First-principles data

[r²SCAN+rVV10] amorphous SiO2 with 4.1×10¹⁴ OH/cm², reaction O-H* + Ru(tmm)(CO)3 → O-Ru(CO)3(tmm·H)* (Ru(tmm)(CO)3 = tricarbonyl(trimethylenemethane)ruthenium) at a full inhibitor layer of (dimethylamino)dimethyl(octyl)silane (bound by SiMe2(nOct)(NMe2) + H* → SiC10H23* + C2H7N; 2.8 per nm²), less one molecule per cell,, lateral cell area: 1.45 nm² (remark: not checked against measurements; one patch of a glass that a learned potential made; the reference layer relaxed to a lower form; the slab has a lower form): transition-state energy (relative to the separated reactants) = 0.98 eV, activation barrier (from the adsorbed state) = 1.69 eV, shift of the transition-state energy by the inhibitor (inhibited less uninhibited surface, each at its best site) = 0.81 eV, reaction energy (from the separated reactants to the adsorbed products) = -0.39 eV
[r²SCAN+rVV10] amorphous HfO2 with 6.7×10¹⁴ OH/cm², reaction O-H* + Y(MeCp)3 → O-Y(MeCp)2* + MeCpH (Y(MeCp)3 = tris(methylcyclopentadienyl)yttrium) at a full inhibitor layer of (dimethylamino)trimethylsilane (bound by SiMe3(NMe2) + H* → SiC3H9* + C2H7N; 2.5 per nm²), less one molecule per cell,, lateral cell area: 1.19 nm² (remark: not checked against measurements; one patch of a glass that a learned potential made): transition-state energy (relative to the separated reactants) = 0.27 eV, activation barrier (from the adsorbed state) = 1.37 eV, shift of the transition-state energy by the inhibitor (inhibited less uninhibited surface, each at its best site) = 1.26 eV, reaction energy (from the separated reactants to the adsorbed products) = -0.27 eV, reaction energy (from the separated reactants to the separated products) = -0.86 eV
[r²SCAN+rVV10] clean ruthenium (0001) surface, reaction Al(iBu)3 → Al(iBu)2* + iBu* (Al(iBu)3 = triisobutylaluminium) at a full inhibitor layer of (dimethylamino)trimethylsilane (bound by SiMe3(NMe2) → SiC5H14N* + ½ H2; 1.9 per nm²), less one molecule per cell,, lateral cell area: 1.57 nm² (remark: not checked against measurements; from a constrained structure, not a true saddle): transition-state energy (relative to the separated reactants) = -2.39 eV
[optB88-vdW//r²SCAN+rVV10] (2×1)-reconstructed Si(100) with each dimer capped by one OH and one H (OH groups all on the same side of the row), reaction Si-H* + Ru(tmm)(CO)3 → Si-Ru(CO)3(tmm·H)* (Ru(tmm)(CO)3 = tricarbonyl(trimethylenemethane)ruthenium) at a full inhibitor layer of (dimethylamino)trimethylsilane (bound by SiMe3(NMe2) + H* → SiC3H9* + C2H7N; 3.4 per nm²), less one molecule per cell,, lateral cell area: 1.18 nm² (remark: not checked against measurements; its electronic state is in doubt): transition-state energy (relative to the separated reactants) = 2.01 eV, activation barrier (from the adsorbed state) = 2.98 eV, shift of the transition-state energy by the inhibitor (inhibited less uninhibited surface, each at its best site) = 1.01 eV